DFT results

WAs (space group P63mc) | PET-OMat-S (machine-learned potential) | formation enthalpy: 0.40 eV atom⁻¹
Sr2HfSnO6 (space group P4/mmm, no. 123) | DFT-PBE | formation enthalpy: -2.79 eV atom⁻¹